[HSE06] vacant O site near the boundary between non-crystalline ZrO2 and non-crystalline SiO2, 1.4 Å into the amorphous SiO2 from interface 2, at a site bonded to 2 Si + 1 Zr (remark: one site in one model; shallow levels aren't counted): stable charge with the Fermi level at the VBM of amorphous ZrO2 = 2 e, stable charge with the Fermi level at the CBM of amorphous ZrO2 = 0.00 e
[r2SCAN] vacant O site near the boundary between non-crystalline ZrO2 and non-crystalline Al2O3, 1.9 Å into the amorphous Al2O3 from interface 1, at a site bonded to 3 Al (remark: one site in one model; shallow levels aren't counted; includes a wider rearrangement of the stack; a lower structure may be missing): stable charge with the Fermi level at the VBM of amorphous ZrO2 = 2 e, stable charge with the Fermi level at the CBM of amorphous ZrO2 = 0.00 e